Calculated properties

Task: estimate the r2SCAN ΔSCF on r2SCAN+rVV10 geometries result for a Si atom (in C5H14OSbSeSi; bonded to 3 C and Se) of the adsorbed product of the step O-Sb(OEt)2* + Se(SiMe3)2 → O-Sb(OEt)(Se(SiMe3))* + SiMe3(OEt) (earlier: Sb(OEt)3 binds at O-H and loses OEt as EtOH) on silanol-terminated SiO₂ (α-cristobalite, (101) face) with 4.9 single ≡Si–OH sites per nm² (surface coverage 0.61 nm⁻²) (remark: not checked against measurements; the product may have lower forms).
Answer: initial-state part of the Si 2p3/2 shift (relative to Si bonded to 3 C and Se in gaseous Se(SiMe3)2) 0.55 eV

Q: What does r2SCAN ΔSCF on r2SCAN+rVV10 geometries give for a Si atom (bonded to O and 3 C) of intact adsorbed SiMe3(OH) on clean Mo(110) (surface coverage 0.89 nm⁻²) (remark: not checked against measurements)?
A: The initial-state part of the Si 2p3/2 shift (relative to Si bonded to O and 3 C in gaseous SiMe3(OH), after adding the adsorbate-free surface's work function) is 1.59 eV.